Calculated properties

Task: estimate the r²SCAN+rVV10 result for a Pca2_1 ZrO₂ (001) slab in vacuum (8 cation layers) ([001] polar axis, fluorine replacing oxygen 2 for 1, 2 O replaced per 27 Å² on each face, face polarity from the unrelaxed cut) (remark: not checked against measurements; the film left that phase as it relaxed, and what it became depends on the search).
Answer: ECN of cation layer 7 from the P+ surface 6.7 and ECN of cation layer 8 from the P+ surface 6.9

Task: estimate the r²SCAN+rVV10 result for an isolated slab with 16 metal-atom layers built from bulk P21/c HfO₂ in the (011) orientation (no adsorbates) (remark: not checked against measurements).
Answer: ECN of cation layer 7 from each surface, averaged over the two sides 6.8 and ECN of cation layer 8 from each surface, averaged over the two sides 6.8

Task: estimate the r²SCAN+rVV10 result for a Pca2_1 Hf₀.₅Zr₀.₅O₂ (110) slab in vacuum (7 cation layers) (polar c axis, layer-by-layer Hf/Zr ordering, no adsorbates) (remark: not checked against measurements).
Answer: ECoN in cation layer 7 (numbered from the side with the higher vacuum level) 5.3